compound & space group & system & method & hole effective mass mh* harmonically averaged over directions [m0] \\
\hline
Mg2ZnO3 & P-3m1 & +1% biaxial strain in the (11-20) plane & SCAN & 1.099 \\